| compound | system | method | remark | result |
|---|---|---|---|---|
| a 6-layer stack of WS2 in AbA BcB AbA BcB AbA BcB stacking | sites lettered from the bottom, anions in capitals | rev-vdW-DF2 | not checked against measurements | lattice constant (fixed at the lone layer's) 3.170 Å; interlayer binding energy (per interface) 22.57 meV/Å²; electrostatic potential step (vacuum above minus below) -61.0 mV; out-of-plane 2D polarization (positive upward) -0.540 pC/m |
| 5-layer stack of BN in Ab Ca Bc Cb Ba stacking | site order: bottom to top, uppercase = anion | rev-vdW-DF2 | not checked against measurements | lattice constant (fixed at the lone layer's) 2.509 Å; interlayer binding energy (per interface) 21.29 meV/Å²; electrostatic potential step (vacuum above minus below) -141.6 mV; out-of-plane 2D polarization (positive upward) -1.254 pC/m |
| a 4-layer stack of H-MoTe2 in AbA BcB CaC AcA stacking | sites lettered from the bottom, anions in capitals | LDA | not checked against measurements | lattice constant (fixed at the lone layer's) 3.465 Å; electrostatic potential step (vacuum above minus below) -139.9 mV; out-of-plane 2D polarization (positive upward) -1.239 pC/m |
| 5-layer stack of WSe2 in AbA CaC BcB CaC AcA stacking | site order: bottom to top, uppercase = anion | rev-vdW-DF2 | not checked against measurements | lattice constant (fixed at the lone layer's) 3.299 Å; interlayer binding energy (per interface) 22.63 meV/Å²; electrostatic potential step (vacuum above minus below) 53.3 mV; out-of-plane 2D polarization (positive upward) 0.472 pC/m |
| stack of α-In2Se3-type In2S3 (fourfold side up), α-In2Se3-type In2S3 (fourfold side down) and α-In2Se3-type In2S3 (fourfold side down) (bottom to top) in AcBbA BcCaB CaAbC stacking | site order: bottom to top, uppercase = anion | optB86b-vdW | not checked against measurements | lattice constant (fixed at the lone layer's) 3.882 Å |
| 5-layer stack of InSe in AbbA BccB AbbA BccB AbbA stacking | site order: bottom to top, uppercase = anion | optB86b-vdW | not checked against measurements | lattice constant (fixed at the lone layer's) 4.022 Å; interlayer binding energy (per interface) 18.84 meV/Å²; electrostatic potential step (vacuum above minus below) 0.0 mV; out-of-plane 2D polarization (positive upward) 0.000 pC/m |
| 4-layer MoS2 with AbA CaC AbA BcB stacking | site order: bottom to top, uppercase = anion | optB86b-vdW | not checked against measurements | lattice constant (fixed at the lone layer's) 3.161 Å; interlayer binding energy (per interface) 25.21 meV/Å²; electrostatic potential step (vacuum above minus below) -59.6 mV; out-of-plane 2D polarization (positive upward) -0.528 pC/m |
| a 4-layer stack of MoSe2 in AbA BcB AbA BcB stacking | sites lettered from the bottom, anions in capitals | r2SCAN+rVV10 | - | lattice constant (fixed at the lone layer's) 3.302 Å; electrostatic potential step (vacuum above minus below) -48.3 mV; out-of-plane 2D polarization (positive upward) -0.428 pC/m |